Compound & Symmetry & Theory & Drude plasma energy ħΩ_p [eV] & Fermi velocity v$_F$ (rms) [×10⁵ m/s] & ρ·λ [×10⁻¹⁶ Ω m²] & Lowest Drude plasma frequency [eV] & Maximum plasma energy ħω_p [eV] & Electrical resistivity times electron mean free path (ρ·λ) for transport along the best axis [×10⁻¹⁶ Ω m²] \\
\hline
MgCo$_6$AsP$_3$ & Amm2 & r2SCAN & 2.30 & 2.41 & 25.2 & 1.96 & 2.75 & 17.0 \\
LiV$_6$O$_{13}$ & C2/m & r2SCAN+U & 0.73 & 1.56 & 172 & 0.07 & 1.24 & 61.4 \\
FeCo$_2$Ga$_4$ & I4/mmm & r2SCAN & 2.89 & 3.71 & 25.1 & 2.81 & 2.94 & 23.3 \\
La$_{16}$Mg$_3$Ni$_4$Al & R3m & r2SCAN & 1.31 & 1.37 & 42.8 & 1.28 & 1.33 & 41.6 \\